DFT results

compound  space group  system  method  remark  result
monoclinic GeTaO3  C2, no. 5  -  mBEEF  -  average volume per atom 15.8 Å³/atom
PtNiAl2  -  (110) film, about 8 Å thick, with Ti for the outermost Al  GGA-PBEsol  -  workfunction 4.14 eV
orthorhombic TaTiW4Re8  Amm2, no. 38  -  r2SCAN meta-GGA  -  near-Fermi-level density of states (DOS, window half-width ≈ 0.4 eV) 0.715 states/eV per atom; energy relative to the composition-weighted average of TiW2Re4 and TaW2Re4 in their I4mm forms -4.285 meV atom⁻¹
trigonal Ta2CrMn8Al  P3m1, no. 156  neutral V_{Mn} defect (next to 3 Al, 6 Mn and 3 Ta), 36-atom host supercell  PBEsol+DMFT  -  maximum PM-phase persistent d-shell moment 2.727 μB; largest instantaneous d-shell moment m_inst 3.262 μB
orthorhombic TiVCSi  Pmm2, no. 25  neutral Vac_{C} defect, 32-atom host supercell  HSE06 hybrid DFT  -  near-Fermi-level density of states (DOS, window half-width ≈ 0.4 eV) 0.457 states/eV per atom
monoclinic ordered PbS0.25Te0.75  C2/m, no. 12  -  PET-OMat-S (machine-learned potential)  -  average volume per atom 33.2 Å³/atom
rhombohedral KZrTe2 (11-20)  R3m, no. 160  film thickness 8.1 Å  optB88-vdW  doubtful: it includes the strain energy of another functional's geometry  E_surf 0.46 J/m²
TiIr4Zn2Ga  P4/mmm  Hf substituting for Ti, 1 in 4  r2SCAN meta-GGA  -  near-Fermi-level density of states (DOS, window half-width ≈ 0.4 eV) 0.188 states/eV per atom
monoclinic ordered Sn0.25Ge0.75O2  C2, no. 5  Ga_{Ge} defect (site 2 of 2), 1 out of 6  r2SCAN meta-GGA  -  energy of substitution 2.29 eV
monoclinic RbAg3Te2 (110)  C2/m, no. 12  film thickness 8.7 Å  rev-vdW-DF2  -  EA 3.15 eV
monoclinic HfTaS2Se2  Cm, no. 8  2D form, number of layers: 1  r2SCAN+rVV10  doubtful: it includes the strain energy of another functional's geometry  ΔEf -1.28 eV/atom
tetragonal Ti2RuNi2Al5  P4/mmm, no. 123  -  r2SCAN meta-GGA  -  average volume per atom 13.9 Å³/atom